Simulation summary

* TiV3B4 (Pmm2): DFT (r2SCAN) E_f -0.91 eV/atom
* Y3SmLi4Te8 (R-3m): r²SCAN+rVV10 E_f -1.53 eV/atom